Simulation summary

| formula | symmetry | functional | result |
|---|---|---|---|
| Ag5Mn2F12 | C2/m, No. 12 | HSE | calculated smallest direct band-gap energy Eg,dir 2.04 eV |
| BaFeN3 | Cmcm, No. 63 | HSE | calculated band gap 1.7 eV |